| compound | space group | system | method | result |
|---|---|---|---|---|
| Mg2RhIn | Cmcm | +1.2% shear strain between [001] and [010] | PET-MAD-S 1.6 (machine-learned potential) | energy relative to the unstrained cell 0.203 meV/atom; shear stress 0.297 GPa |
| B4NP2As | P3m1, #156 | P = 5 GPa | HSE | calculated band gap 0.65 eV |
| hafnium titanium phosphide Hf3TiP4 | P3m1, #156 | - | PET-OMAD-S (machine-learned potential) | lowest optical phonon at the zone centre (negative if imaginary) 87.39 cm⁻¹ |
| zinc tungsten selenide ZnWSe4 | P2/c, #13 | - | GGA-PBEsol | volume 21.8 Å³ per atom |